DFT results

| compound | case | theory | remark | thermochemical threshold Eth(0 K) [eV] |
|---|---|---|---|---|
| process CoCl(CO)(g) + e⁻ → Co(CO)(g) + Cl⁺(g) + 2e⁻ | - | ωB97M-V//ωB97X-D3(BJ) | not checked against measurements; spin-contaminated | 17.71 |
| gas-phase ion-pair formation e⁻ + RhCp(C2Me2) → Rh(C2Me2)⁺ + Cp⁻ + e⁻ | C2Me2: 2-butyne | r2SCAN-D4//ωB97X-D3(BJ) | not checked against measurements; a ground state's spin is unsure | 9.31 |
| gas-phase dissociative ionization e⁻ + Mo(NtBu)2(NH2)2 → Mo(NtBu)(NH2)2 + NtBu⁺ (rearranged) + 2 e⁻ | - | B2GP-PLYP-D3(BJ)//ωB97X-D3(BJ) | not checked against measurements; a ground state's spin is unsure | 11.34 |
| neutral loss of NH3 on electron ionization of gaseous Mo(CO)2(NH3) (products: Mo(CO)2⁺ + NH3 + 2 e⁻) | - | r2SCAN-D4//ωB97X-D3(BJ) | not checked against measurements; a ground state's spin is unsure | 8.53 |
| the gas-phase dissociative electron attachment e⁻ + SiCl2BrI → SiCl2I + Br⁻ | - | ωB97M-V//ωB97X-D3(BJ) | not checked against measurements | 0.55 |
| gas-phase ion-pair formation e⁻ + HfBr(NMe2) → HfBr⁺ + NMe2⁻ + e⁻ | - | B2GP-PLYP-D3(BJ)//ωB97X-D3(BJ) | not checked against measurements; the spin-orbit correction may lower a closed shell slightly too much | 10.69 |
| gas-phase ion-pair formation e⁻ + ScMe2(OH) → ScMe2⁺ + OH⁻ + e⁻ | - | ωB97M-V//ωB97X-D3(BJ) | not checked against measurements | 9.82 |
| electron-impact ion-pair formation from gas-phase GaF2Cl giving GaFCl⁺ and F⁻ | - | CCSD(T)//ωB97X-D3(BJ) | not checked against measurements | 10.55 |
| gas-phase ion-pair formation e⁻ + PCl2(NHtBu) → PCl(NHtBu)⁺ + Cl⁻ + e⁻ | - | PBE0-D3(BJ)//ωB97X-D3(BJ) | not checked against measurements | 6.55 |
| gas-phase dissociative electron attachment e⁻ + ZrCpBr3 → ZrBr3⁻ + Cp | - | PBE0-D3(BJ)//ωB97X-D3(BJ) | not checked against measurements; a ground state's spin is unsure | 2.69 |
| gas-phase dissociative ionization e⁻ + Et2S2 → CH3CHSSCH2CH3 + H⁺ + 2 e⁻ | parent molecule: diethyl disulfide | ωB97M-V//ωB97X-D3(BJ) | not checked against measurements | 17.43 |
| gas-phase dissociative ionization e⁻ + SeMe2 → SeMe + CH3⁺ + 2 e⁻ | - | ωB97M-V//ωB97X-D3(BJ) | not checked against measurements | 12.33 |
| dissociation of an isolated HfH2Cl2 molecule into HfHCl2 and H⁻ upon capture of a free electron | - | ωB97M-V//ωB97X-D3(BJ) | not checked against measurements | 2.56 |
| process POCl2(g) + e⁻ → PCl2(g) + O⁺(g) + 2e⁻ | - | CCSD(T)//ωB97X-D3(BJ) | not checked against measurements | 18.30 |
| dissociative attachment of a free electron to TiOI2 (gas phase, products TiI2⁻ and O) | - | PBE0-D3(BJ)//ωB97X-D3(BJ) | not checked against measurements; a ground state's spin is unsure | 4.52 |
| the gas-phase dissociative ionization e⁻ + MoOCl(NEt2) → MoO(NEt2) + Cl⁺ + 2 e⁻ | - | r2SCAN-D4//ωB97X-D3(BJ) | not checked against measurements; a ground state's spin is unsure | 17.48 |